Calculated properties

DFT-PBEsol gives Cu on the Co site in Ti2Co2NiSi4 (space group P-3m1, #164) (12.5% Cu-doped) (remark: doubtful: the average over energy may be far from the value at the Fermi level itself, and can even change the other way) a density of states N(E) averaged over approximately E_F ± 0.4 eV of 0.451 states/eV per atom.